First-principles data

Cs3KLi2P2 (Pm), [001], [010] shear strain component = +2.25% by GGA-PBEsol → energy relative to the unstrained cell 0.435 meV/atom, shear stress 0.192 GPa
ZrAlB4 (Pmmm), superlattice with 1/1 periodicity by RPA@r2SCAN → energy of formation -0.48 eV/atom
MnRh2Sn (I4/mmm) by HSE → longitudinal speed of sound in a polycrystal 5.276 km/s, transverse speed of sound in a polycrystal 2.764 km/s, elastic Debye temperature 370.6 K
GdPd2In (Fm-3m), +2% biaxial strain in the (001) plane by r²SCAN (remark: without LO-TO splitting) → top optical phonon 145 cm-1